Simulation summary

SevenNet-0 (machine-learned potential) predicts that CsRbO2Cl (#8) has a bulk modulus of 15 GPa.

r2SCAN gives Sr3Fe2O5 (Immm) (at 6 GPa) a lowest q = 0 optical phonon frequency ν_opt (minus sign if imaginary) of 89.61 cm-1.

r2SCAN predicts that CrVCoSi (#216) (remark: without LO-TO splitting) has a top zone-centre optical mode of 369 cm-1.

LDA predicts that RbLi2As (#166) has a hole eff. mass (directional harmonic avg.) of 0.283 m_e.

N12-SX predicts that Sc3TaO (#221) has a calculated electronic band gap of 0.00 eV.

PET-OMAD-S (machine-learned potential) predicts that ordered Sr0.5Ca0.5CdSn (#156) (remark: without LO-TO splitting) has a top zone-centre optical mode of 174 cm-1.

SevenNet-l3i5 (machine-learned potential) predicts that BaPbCdO2Cl2 (#8) has a bulk modulus of 30 GPa.

r2SCAN gives CaMgTl2Br5Cl (#1) (remark: doubtful) an effective mass of electrons of 0.51 m_e.